Simulation summary

Task: estimate the rev-vdW-DF2//r2SCAN+rVV10 result for the reaction Fe* + TMEDA(g) → Fe(TMEDA)* (TMEDA = tetramethylethylenediamine) at a top Fe atom (originally bonded to 5 Cl) on (10-14)-oriented FeCl2 surface (1.50 nm^2 surface supercell) (remark: not checked against measurements; its electronic state is in doubt).
Answer: ΔE_uptake of the ligand -1.30 eV

Q: What does DFT-r2SCAN give for a complex of substitutional Al on the Sn site and substitutional Sb on the Sn site (Al_Sn–Sb_Sn) in cassiterite (tin dioxide) (lowest-energy configuration for each charge state) (remark: not checked against measurements)?
A: The relaxation volume ΔV_rel of the 0 charge state is -10.7 Å3, the strain derivative of the formation energy in charge state 0 under tensile biaxial strain in the (001) plane is 123 meV/% and the dE_f/dε (uniaxial stress ∥ [100], tensile ε > 0, q = 0) is 25 meV/%.

Task: estimate the r2SCAN ΔSCF result for an O atom (neighbours Zn at 1.99 Å (which has 4 O), Zn at 2.00 Å (4 O), Zn at 2.06 Å (4 O), In at 2.20 Å (4 O); 2.74 Å from the defect) at an O vacancy (charge +2; the missing O was bonded to 1 In and 3 Zn; nearest metals Zn at 2.3 Å, Zn at 2.3 Å, Zn at 2.5 Å, In at 2.5 Å and Zn at 3.1 Å) in amorphous In-Zn-O with In:Zn = 1:3 (remark: not checked against measurements; a learned potential made the glass; includes a lasting rearrangement of the glass; without the cell's charged background, about 0.2 eV higher per unit of positive charge).
Answer: ΔBE(O 1s) relative to the O mean in the defect-free film 0.36 eV

Q: What does r2SCAN+rVV10 give for a shorted PbZr0.5Ti0.5O3-based FeCAP (P4mm phase, (001) orientation) with Pd(001) electrodes (16 cation planes thick, ending in (Zr,Ti)O2 below and PbO above, ordered alloy, fcc Pd strained to fit the film, single domain, polarized away from the top interface, planes counted from the interface that the polarization points away from) (remark: not checked against measurements; an interface reacted)?
A: The electronic density of states D(E_F) in cation layer 7 is 5.3e-06 per eV per cation, the electronic density of states D(E_F) in cation layer 8 is 2.1e-06 per eV per cation, the electronic density of states D(E_F) in cation layer 9 is 3.8e-06 per eV per cation, the electronic density of states D(E_F) in cation layer 10 is 1.3e-05 per eV per cation, the electronic density of states D(E_F) in cation layer 11 is 3.6e-05 per eV per cation and the electronic density of states D(E_F) in cation layer 12 is 0.00021 per eV per cation.

Q: What does r2SCAN+rVV10 give for the band of the O-C stretch of CH3 bonded to O (mixed with the Si-O stretch of O bonded to C and Si; 2 modes per cell) at the reacting site after the step Si-H* + SiPh(OMe)3 → Si-SiPh(OMe)2* + MeOH on H-terminated Si(100)-(2×1) (one H per dimer atom) (supercell cross-section 1.2 nm²) (remark: the product may have lower forms)?
A: The mean harmonic wavenumber weighted by IR intensity is 1092 cm^-1.

Q: What does LAK on r2SCAN geometries give for an O atom (bonded to 1 Ga and 2 Zn; 3.20 Å from the defect) at interstitial H (charge -1; as H on metal; nearest metals Zn at 1.6 Å, Zn at 2.0 Å, Zn at 2.4 Å, Ga at 2.5 Å and Ga at 2.9 Å) in amorphous Ga-Zn oxide (Ga:Zn = 1:2) (remark: such values missed their lab check; a learned potential made the glass; usually not the lowest form at this charge; includes a lasting rearrangement of the glass)?
A: The nuclear quadrupole coupling constant C_Q of ¹⁷O is -3.78 MHz.

Task: estimate the transition-state theory on RPBE result for a single Ir adatom at an A step (with a square microfacet) of Ni(111) (remark: the same calculation in r2SCAN+rVV10 missed its lab check on barriers).
Answer: hopping rate per path for step descent at 25 °C 0.0053 s⁻¹, hopping rate per path for step descent at 100 °C 4.4 s⁻¹, hopping rate per path for step descent at 250 °C 9400 s⁻¹ and hopping rate per path for step descent at 400 °C 650000 s⁻¹

Task: estimate the DFT-HSE06 result for a complex of substitutional Si on the Hf site and substitutional Ti on the Hf site (Si_Hf–Ti_Hf) in monoclinic hafnium oxide in P21/c (charge -1, spin 1/2, about C1 symmetry, nucleus: O with 1 Ti at 2.01 Å and 2 Hf at 2.06 to 2.10 Å, 2.01 Å from the atom with the most spin).
Answer: ¹⁷O principal hyperfine coupling constant (smallest in magnitude) 0.02 MHz, principal component of A(¹⁷O) with the second-largest magnitude 5.38 MHz, ¹⁷O principal hyperfine coupling constant (largest in magnitude) 7.79 MHz and A_iso^core(¹⁷O) -0.33 MHz

Task: estimate the HSE06 ΔSCF on HSE06+D3(BJ) geometries result for a Hf atom (bonded to 5 O at 2.00 to 2.29 Å and 1 Hf at 3.79 Å; 2.0 Å from the defect's centre; 5.5 Å into the amorphous HfO2 from the interface) at an O vacancy (charge 0; 4.2 Å into the amorphous HfO2 from the interface) in a stack of a-HfO2-coated MoS2 monolayer (remark: atoms' shifts narrowly missed their lab check; one small model of the interface; the frozen core made Hf's shifts 21% too large in test molecules).
Answer: Hf 4f core-electron binding energy shift (ΔCEBE), zeroed at the interior average of the amorphous HfO2 film without the defect -0.83 eV

Q: What does r2SCAN+rVV10 give for halite-type ZnS with calcium replacing 41.7% of the host cations (σ = 0, single SQS configuration, Zn28Ca20S48)?
A: The effective coordination number (ECN) of Zn is 4.4, the mean bond distance of Zn to its bonded neighbours is 2.451 Å, the effective coordination number (ECN) of Ca is 5.8, the mean bond distance of Ca to its bonded neighbours is 2.785 Å, the effective coordination number (ECN) of S is 4.4 and the mean bond distance of S to its bonded neighbours is 2.551 Å.

Task: estimate the rev-vdW-DF2 result for adsorbed SiH3 on the silicon-terminated (111) surface of NiSi2 already bearing 7.8 CO per square nanometer (cell cross-section 1.15 nm^2) (remark: the layer has a lower arrangement that the search missed; the layer is metastable).
Answer: q_ads (Bader) 0.16 e, change in surface work function after adsorption 0.05 eV and highest unscaled harmonic adsorbate frequency ω_max 2182 cm^-1

Q: What does RPBE//rev-vdW-DF2 give for adsorbed SiH2I2 on the silicon-terminated (110) surface of Mo3Si already bearing 3.7 N(CH3)2 per square nanometer (cell cross-section 1.35 nm^2) (remark: the same calculation in rev-vdW-DF2 missed its lab check on clean surfaces; the layer rearranges into a higher form than its reference, and a lower one may exist; the search may have missed a lower arrangement of the layer)?
A: The chemisorption or physisorption energy (negative if bound) is 0.44 eV.

Q: What does harmonic transition-state theory on r2SCAN+rVV10//rev-vdW-DF2 give for the reaction Cu(hfac)(cod)* → Cu(CF3C(O)CC(CF3)O)(cod)* + H* on Al-terminated θ-CuAl2(001) precovered with 3.8 C2H5 per nm² (1.83 nm² cell, cod: 1,5-cyclooctadiene, hfac: hexafluoroacetylacetonate) (remark: the same calculation in rev-vdW-DF2 missed its lab check on clean surfaces' barriers; the layer rearranges into a higher form than its reference, and a lower one may exist; an adsorbed state may be short-lived; it may split as it lands; the surface itself rearranges; may be too fast, as any rise to the separated fragments isn't counted)?
A: The decadic logarithm of the forward rate coefficient in s⁻¹ at 200 °C is -10.6, the decadic logarithm of the forward rate coefficient in s⁻¹ at 300 °C is -6.4 and the decadic logarithm of the forward rate coefficient in s⁻¹ at 400 °C is -3.4.

Task: estimate the r2SCAN+rVV10 result for one Ar atom in MgSiO3 (amorphous) (at one cell's bottleneck, in a ring of 3 Mg, 3 Si and 6 O atoms, centred 1.05 Å from the nearest atom of the undisturbed glass, closest contact Ar to Mg 2.29 Å) (remark: a learned potential made the glass; bonds of the glass change; a lower path may be missing).
Answer: length of the activated jump 3.5 Å, largest net host-atom displacement for the hop across the barrier 1.7 Å, saddle-point energy of that single hop relative to its higher-energy endpoint (lower-precision settings) 0.36 eV and single-hop migration barrier from the deeper site (coarser settings) 3.01 eV

Q: What does PBEsol ΔSCF on r2SCAN geometries give for a complex of substitutional La on the Hf site and substitutional Ta on the Hf site (La_Hf–Ta_Hf) in ordered Hf0.5Zr0.5O2 in Pc (polar orthorhombic phase, Hf and Zr in alternate (001) planes, charge 0, atom: O with 1 Zr at 2.02 Å, 1 Hf at 2.05 Å and 1 La at 2.22 Å, 2.2 Å from the defect) (remark: such values missed their lab check)?
A: The O 1s core-level shift relative to the same site in the perfect crystal is -0.24 eV and the O 1s core-level binding energy shift relative to the average over O sites in the perfect crystal is -0.47 eV.

Q: What does ωB97M-V/SMD//B3LYP-D4 give for Si–O bond scission of Si(CH3)2–O by aqueous HF2⁻ in cyclic Si(CH3)2O(SiH2O) (cluster model for a low-dielectric-constant organosilicate) (explicit solvation by 3 further H2O, 1 mol dm⁻³ etchant, by an associative mechanism) (remark: this method missed its lab check)?
A: The E_el(reactant complex) − E_el(separated reactants) is -26.4 kJ mol⁻¹, the ΔE_elec of TS1 (Si–F formation, H transfer) vs. separated reactants is -24.8 kJ mol⁻¹, the E_elec rel. to isolated reactants (INT, adduct) is -53.3 kJ mol⁻¹ and the electronic energy of the product complex relative to the isolated reactants is -141.1 kJ mol⁻¹.

Task: estimate the transition-state theory with Eckart tunneling on PW6B95-D3(BJ)//ωB97X-D3(BJ) result for the gas-phase reaction MoOF4 + (CH3)3CNH2 → MoO((CH3)3CNH)F3 + HF (remark: the same calculation in ωB97M-V missed its lab check on rates).
Answer: base-10 logarithm of the limiting high-pressure rate constant k_∞ in cm³ molecule⁻¹ s⁻¹ at 100 °C -18.7, base-10 logarithm of the limiting high-pressure rate constant k_∞ in cm³ molecule⁻¹ s⁻¹ at 200 °C -18.0, base-10 logarithm of the limiting high-pressure rate constant k_∞ in cm³ molecule⁻¹ s⁻¹ at 300 °C -17.4 and base-10 logarithm of the limiting high-pressure rate constant k_∞ in cm³ molecule⁻¹ s⁻¹ at 400 °C -17.0

Q: What does binary-encounter-Bethe (BEB) theory on G0W0 levels//ωB97X-D3(BJ) give for gaseous PO(OMe) (name: methoxooxophosphorus) (remark: this method missed its lab check)?
A: The peak electron-impact TICS is 9.02 Å².

Task: estimate the r2SCAN+rVV10 result for single C atom on free-standing 1L h-BN with a four-atom vacancy of one B plus its three first neighbours (TS geometry for crossing the membrane) (remark: bonds of the sheet break open; the top is no saddle, but the path's highest minimum).
Answer: net spin magnetisation 2 μB

Q: What does ωB97M-V//ωB97X-D3(BJ) give for the post-reactive complex in the gas-phase reaction of GaHF2 with H2 to give GaH2F and HF (total electron spin 0) (remark: not checked against measurements)?
A: The relative enthalpy ΔH at 298 K (isolated reactants taken as zero) is 27.9 kJ mol⁻¹.

Task: estimate the rev-vdW-DF2//r2SCAN+rVV10 result for the removal of one surface atom as Rh(g) on Rh(111) + 8.0 N/nm² (adsorbed on the bare surface) (0.75 nm^2 surface supercell) (remark: not checked against measurements; an upper bound; r2SCAN+rVV10's magnetism here may be an artefact).
Answer: minimum removal energy over the sites sampled, any ligands coming from the surface 7.16 eV

Q: What does r2SCAN+rVV10 give for an isolated slab with 6 metal-atom layers built from bulk P42/nmc ZrO2 in the (101) orientation (clean slab co-doped (1 Ta_Zr, 1 N_O) per 45 Å² cell, dopants in the outermost cation layer, indexed on a 3.6 × 3.6 × 5.2 Å cell) (remark: not checked against measurements)?
A: The mean change on doping in the bond vectors of cation layer 1, counted from the face near the dopants is 0.23 Å, the mean change on doping in the bond vectors of cation layer 2, counted from the face near the dopants is 0.13 Å, the mean change on doping in the bond vectors of cation layer 3, counted from the face near the dopants is 0.03 Å, the mean change on doping in the bond vectors of cation layer 4, counted from the face near the dopants is 0.01 Å, the mean change on doping in the bond vectors of cation layer 5, counted from the face near the dopants is 0.01 Å and the mean change on doping in the bond vectors of cation layer 6, counted from the face near the dopants is 0.02 Å.

Q: What does rev-vdW-DF2 give for the step NH3* + I* → NH2* + HI* on Mo(110) with a preadsorbed I coverage of 6.2 nm⁻² (cell cross-section 1.12 nm^2) (remark: not checked against measurements)?
A: The ΔE_rxn (species adsorbed separately) is 1.55 eV.

Q: What does ωB97M-V/SMD//B3LYP-D4 give for the aqueous-phase reaction AlF2(H2O)-NHAl(OH)2(H2O) + H2O2 breaking the Al-N bond but not the O-O bond of H2O2 (cluster model of AlN) (3 additional explicit H₂O, etchant at 1 mol L⁻¹, path starting with binding of the new group at the metal center) (remark: this method missed its lab check; the metal has fewer neighbors than in many solids, so may react far more easily than its film; the metal may hold too few waters; ωB97M-V's barriers on metals are below measured ones; forms with a further bridge, which can be much lower, were left out)?
A: The gas-phase electronic component of the free-energy barrier at 25 °C is 99.0 kJ mol⁻¹, the ΔΔG‡_solv (continuum model, 25 °C) is -15.2 kJ mol⁻¹, the ΔZPE‡ at 25 °C is -14.9 kJ mol⁻¹, the thermal enthalpy part of the Gibbs energy barrier at 25 °C is 3.0 kJ mol⁻¹ and the ΔG‡ − ΔH‡ at 25 °C (entropic term, −TΔS‡) is -7.9 kJ mol⁻¹.

Q: What does r2SCAN+rVV10 give for a short-circuited Rh(111)/Hf0.5Zr0.5O2(111)/Rh(111) capacitor with the film in the ferroelectric Pca2_1 phase (6 cation planes thick, ordered alloy, fcc Rh strained to fit the film, abrupt single-domain model, polarization counted from cubic fluorite, with 1/2 O removed and 1/2 N added for each outermost cation at its top interface, polarized toward the top interface) (remark: not checked against measurements)?
A: The E_z in the film (+z along the out-of-plane polarization) is -1.9 MV/cm.

Task: estimate the LAK on r2SCAN geometries result for a Ga atom (neighbours O at 1.84, 1.85 and 1.85 Å; H at 1.54 Å; nearest metal Zn at 2.90 Å; 1.54 Å from the defect) at an O vacancy with one H 2.0 Å away (charge -1; as H on metal; the missing O was bonded to 1 In and 2 Ga; the metals nearest to the vacant site are Ga at 1.5 Å, In at 1.6 Å, Ga at 2.3 Å, Ga at 3.3 Å and Zn at 3.6 Å) in a-In–Ga–Zn–O with cation ratio In:Ga:Zn = 1:4:1 (remark: such values missed their lab check; a learned potential made the glass; metals trap two of the electrons, and in HSE06 such forms are almost never as stable as charge +1).
Answer: ⁷¹Ga quadrupole coupling C_Q (eQV_zz/h) 23.6 MHz and asymmetry parameter of the nuclear quadrupole interaction 0.88

Task: estimate the r2SCAN+rVV10 result for one triplet O2 molecule in Sc2O3 (amorphous) (guest stationary in the most stable position of one cell, its centre 2.02 Å from the nearest atom of the empty glass, nearest guest–host pair O–O at 2.40 Å) (remark: a learned potential made the glass; bonds of the glass change; the search can miss sites where the gas takes an electron or reacts).
Answer: guest harm. vib. freq. (highest, glass fixed) 1390 cm^-1, 2nd highest harmonic frequency of the guest (host atoms fixed) 290 cm^-1, harmonic wavenumber ν̃ of the 3rd highest guest mode in a rigid glass matrix 230 cm^-1, 4th highest harmonic normal-mode frequency of the gas species with the glass network fixed 220 cm^-1, 5th highest harmonic normal-mode frequency of the gas species with the glass network fixed 170 cm^-1 and 6th highest harmonic normal-mode frequency of the gas species with the glass network fixed 140 cm^-1

Q: What does RPBE give for a single N adatom on bare W-terminated WC(0001) (remark: the same calculation in r2SCAN+rVV10 missed its lab check on barriers)?
A: The adatom migration barrier for hopping in the most favorable direction is 0.982 eV.

Task: estimate the r2SCAN with HSE06 band edges result for substitutional W on the C site (W_C) in Si2CN4 (silicon carbodiimide nitride) in Aea2 (remark: spin-orbit coupling matters here, and is left out; less sure for a partly filled d or f shell; an unsure finite-size correction; the carriers may be the host's own; a charge may not be stable; the host's gap may be too narrow).
Answer: (3−/2−) charge transition level above the VBM 5.12 eV and (3−/2−) charge transition level below the CBM 0.65 eV

Task: estimate the DFT-HSE06 result for a Si dangling bond (backed by three Si, a model of the Pb1 centre) with added F near the interface of Si(001)/SiO2 interface, model 2 (at a depth of 1.1 Å in the Si from interface 2) (remark: one site in one model; the site was built around H, so may be tight; a lower structure may be missing; not checked against measurements).
Answer: energy of the passivation reaction with respect to free F2 molecules, for a Fermi level at the center of the Si bandgap (negative values exothermic) -4.61 eV and ΔE_rxn for passivation (HF in, 1/2 H2 out, E_F at Si midgap, neg. = exothermic) -1.71 eV

Q: What does PBEsol on r2SCAN geometries give for Os migration by the vacancy mechanism in NbN in P-6m2 (on Nb's site, paired with a vacancy of Nb) (remark: not checked against measurements; activation energies built on it missed their lab check)?
A: The migration barrier within the (001) plane is 3.66 eV, the upper bound on the 3D migration barrier is 4.16 eV and the E_saddle,max (solute hops) − E_min (solute–vacancy pair) is 3.47 eV.

Q: What does DFT-HSE06 give for C on O's site in monoclinic ZrO2 in P21/c (on the O site with 4 Zr neighbours at a mean 2.21 Å, net spin 1 μB at charge +1 and 0 μB at charge 0, in a metastable form at charge +1) (remark: one charge is never the lowest (negative U); the host also self-traps holes; such barriers missed their lab check, and real ones can be far lower)?
A: The classical activation energy for hole capture at charge 0, from the CC diagram is 0.66 eV and the Marcus-theory energy barrier to hole capture, initial charge 0 is 0.63 eV.